- Zr2N2O [I4/mmm], (100) surface, 8.0 Å film: DFT-PBEsol ionization potential (IP) 4.8 eV
- (010) monoclinic In2GaP2As surface [Cm], thickness t = 8.2 Å: HSE03 ionization potential (IP) 5.5 eV
- monoclinic CaSn2Br6 [C2/m], two-dimensional structure, layer count 1: DFT-HSE06 ionization potential (IP) 7.1 eV
- (001) monoclinic TiSnS4 surface [P21/c], thickness t = 9.1 Å: DFT-HSE06 ionization potential (IP) 5.8 eV